Computed values

Within DFT-r2SCAN, monoclinic In26WLiP26 (Cm, No. 8) is found to have a calculated electronic band gap of 0.25 eV.